Simulation summary

Mg3Hf2TiN6 (space group C2/m); HSE; electronic dielectric constant: 7.37; RI: 2.71; birefringence Δn: 0.437; electronic zero-frequency reflectivity R(0): 0.213; clamped-ion polarisability: 21.0 Å³ per formula unit
LaZnPO (space group P4/nmm); r²SCAN; electronic dielectric constant: 8.18; ε_0 − ε_∞: 15.8; RI: 2.86; birefringence Δn: 0.367; electronic zero-frequency reflectivity R(0): 0.232; clamped-ion polarisability: 12.2 Å³ per formula unit
RbIO2F2 (space group Pca21); HSE; electronic dielectric constant: 2.48; RI: 1.57; birefringence Δn: 0.041; electronic zero-frequency reflectivity R(0): 0.050; clamped-ion polarisability: 8.96 Å³ per formula unit
BaErAgS3 (space group C2/m); r²SCAN; electronic dielectric constant: 6.01; ε_0 − ε_∞: 10.4; RI: 2.45; birefringence Δn: 0.035; electronic zero-frequency reflectivity R(0): 0.177; clamped-ion polarisability: 21.9 Å³ per formula unit
PbCrO4 (space group P21/c); r²SCAN; electronic dielectric constant: 4.85; ε_0 − ε_∞: 20.7; RI: 2.20; birefringence Δn: 0.239; electronic zero-frequency reflectivity R(0): 0.141; clamped-ion polarisability: 11.8 Å³ per formula unit; vs measured: refractive index = 2.31 (crocoite), size of the birefringence = 0.35 (crocoite, single crystal, at 589 nm)
Lu2MnSe4 (space group Fd-3m); HSE; electronic dielectric constant: 5.98; RI: 2.45; birefringence Δn: 0.000; electronic zero-frequency reflectivity R(0): 0.176; clamped-ion polarisability: 27.2 Å³ per formula unit
FeBr2 (space group C2/m); HSE; electronic dielectric constant: 3.93; RI: 1.98; birefringence Δn: 0.225; electronic zero-frequency reflectivity R(0): 0.108; clamped-ion polarisability: 9.02 Å³ per formula unit
SrCaHf2O6 (space group Pmc21); HSE; electronic dielectric constant: 3.87; RI: 1.97; birefringence Δn: 0.008; electronic zero-frequency reflectivity R(0): 0.106; clamped-ion polarisability: 15.4 Å³ per formula unit
CaNi3(CO3)4 (space group R32); r2SCAN+U and HSE06; electronic dielectric constant: 3.09; ε_0 − ε_∞: 5.69; RI: 1.76; birefringence Δn: 0.209; electronic zero-frequency reflectivity R(0): 0.076; clamped-ion polarisability: 19.6 Å³ per formula unit
Sr2ZnSb2 (space group Cmc21); r2SCAN and r2SCAN+rVV10; electronic dielectric constant: 10.3; ε_0 − ε_∞: 6.18; RI: 3.20; birefringence Δn: 0.111; electronic zero-frequency reflectivity R(0): 0.275; clamped-ion polarisability: 28.6 Å³ per formula unit
SrCaLaBiO6 (space group Pc); HSE; electronic dielectric constant: 3.92; RI: 1.98; birefringence Δn: 0.032; electronic zero-frequency reflectivity R(0): 0.108; clamped-ion polarisability: 17.6 Å³ per formula unit
γ-PdCl2; r2SCAN and r2SCAN+rVV10; electronic dielectric constant: 6.00; ε_0 − ε_∞: 0.32; RI: 2.45; birefringence Δn: 0.843; electronic zero-frequency reflectivity R(0): 0.177; clamped-ion polarisability: 9.70 Å³ per formula unit; vs measured: refractive index = 1.75 (monoclinic, at 589 nm, least principal value)